Computed values

| Formula | Symmetry | Theory | Formation energy [eV per atom] |
|---|---|---|---|
| HfZrN₂ | P6₃/mmc | r²SCAN | -1.99 |